{"formula": "LaPd4Se2", "sg": "P42/mnm", "case": "Te substituting for Se, 1 in 8", "xc": "SCAN", "density of states within about 0.4 eV of the Fermi level [states/eV per atom]": 0.462}
{"formula": "tellurium tetraiodide", "sg": "No. 2", "case": "neutral interstitial lithium atom (Li_i), I-rich environment, 30 atoms per supercell", "xc": "PET-OMat-S (machine-learned potential)", "remark": "doubtful: it includes the strain energy of another functional's geometry", "formation energy [eV]": -2.1}
{"formula": "AlBaGe", "sg": "No. 194", "case": "lanthanum dopant on a barium site (La_Ba) (site 1 of 2), substituted fraction x = 1/16", "xc": "r²SCAN", "density of states within about 0.4 eV of the Fermi level [states/eV per atom]": 0.436}
{"formula": "alpha-cristobalite-type beryllium fluoride", "case": "oxygen dopant on a fluorine site (O_F), substituted fraction x = 1/16", "xc": "r2SCAN+D3(BJ)-ATM", "substitution energy [eV]": 3.8}
{"formula": "MgCd2Zn4O7", "sg": "Cm", "case": "neutral O interstitial, 42-atom cell", "xc": "GGA-PBEsol", "largest shift of a host atom [Å]": 0.751}
{"formula": "CoPdNi2", "sg": "P-6m2", "case": "(11-20) surface, 6.4 Å film", "xc": "HSE06", "remark": "doubtful: the run may have ended in a false, metastable or unconverged electronic or spin state", "net magnetic moment [μB per atom]": 1.0}
{"formula": "Sc2NbPt9", "sg": "P4/mmm", "case": "Ir substituting for Pt (site 2 of 4), 1 in 18", "xc": "LDA", "remark": "doubtful: it includes the strain energy of another functional's geometry", "substitution energy [eV]": 0.7}
{"formula": "beta-Mn-type Al2CMo3", "case": "oxygen dopant on a carbon site (O_C), substituted fraction x = 1/4", "xc": "GGA-PBEsol", "substitution energy [eV]": -1.5}
{"formula": "LaMg6Sc", "sg": "No. 123", "xc": "r2SCAN+rVV10+SOC", "density of states within about 0.4 eV of the Fermi level [states/eV per atom]": 0.506}
{"formula": "CoIr2Ni", "sg": "No. 139", "xc": "HSE06", "density of states within about 0.4 eV of the Fermi level [states/eV per atom]": 0.448, "spin polarisation near the Fermi level [%]": -25.31, "largest spin moment on one atom [μB]": 2.401}
{"formula": "BaCa3OSb2", "sg": "No. 107", "xc": "MACE-MPA-0 (machine-learned potential)", "formation energy [eV per atom]": -1.7}
{"formula": "MoS8TiW2", "sg": "No. 156", "case": "neutral sulfur vacancy (V_S) (site 6 of 8), supercell of 48 atoms", "xc": "vdW-DF3-opt1", "density of states within about 0.4 eV of the Fermi level [states/eV per atom]": 0.167}
{"formula": "thortveitite-type calcium pyroarsenate", "case": "germanium dopant on an arsenic site (Ge_As), substituted fraction x = 1/6", "xc": "DD-RSH-CAM", "remark": "doubtful", "calculated widest gap near the Fermi level [eV]": 5.838}
{"formula": "CaGa2Mg5", "sg": "No. 71", "case": "(100)-oriented surface, film thickness 10.1 Å", "xc": "BEEF-vdW", "remark": "doubtful: it includes the strain energy of another functional's geometry", "surface energy [J/m²]": 0.8}
{"formula": "LiNbO3-type ZnSnO3", "sg": "R3c", "case": "Na substituting for Sn, 25% Na", "xc": "WC", "net spin moment of the cell [μB]": 3.002, "largest spin moment on one atom [μB]": 0.291}
{"formula": "Al2FeRh", "sg": "No. 123", "xc": "r²SCAN", "net magnetic moment [μB per atom]": 0.1}